HSE06 ΔSCF on r2SCAN+rVV10 geometries predicts that a surface Zr atom (bonded to 6 O, and to N of the adsorbate; 1.3 Å below the adsorbate-free surface's top heavy atom) beside the adsorbed product of the step O-H* + O-Hf(NMe2)3* → (O)2Hf(NMe2)2* + HNMe2 (earlier: Hf(NMe2)4 binds at O-H and loses NMe2 as HNMe2) on hydroxyl-covered monoclinic ZrO2(-111) with a bridging OH density of 4.5 × 10¹⁴ cm⁻² (0.75 nm⁻² coverage) (remark: its lab check passed, but had no case like this; the product may have lower forms; less sure for a transition metal in a compound) has a ΔEB(Zr 3d5/2) relative to the substrate line of -0.12 eV.